V2Ni2Sr4O11 (space group R32) was studied in r²SCAN, where its largest atomic moment equals 1.50 μB, its magnetisation equals 0.00 T and its lead of parallel spins over the best other order equals -146.1 meV per magnetic atom. UO2Cl (space group Cmcm) was studied in r2SCAN+rVV10, where its largest atomic moment equals 0.86 μB, its magnetisation equals 0.00 T and its lead of parallel spins over the best other order equals -11 meV per magnetic atom. Mn4PN5 (space group C2) was studied in r²SCAN, where its largest atomic moment equals 3.41 μB, its magnetisation equals 0.00 T, its size of the spin polarisation at Fermi level equals 0.0 % and its lead of parallel spins over the best other order equals -347.3 meV per magnetic atom. Within r²SCAN, AgSrO2 (space group Cmcm) is found to have a largest atomic moment of 0.14 μB. TiVN2 (space group P63/mmc) was studied in r²SCAN, where its largest atomic moment equals 0.84 μB, its magnetisation equals 0.00 T, its size of the spin polarisation at Fermi level equals 0.0 % and its lead of parallel spins over the best other order equals -32 meV per magnetic atom. Within r²SCAN, CsNaNpS3 (space group Cmcm) is found to have a largest atomic moment of 2.99 μB.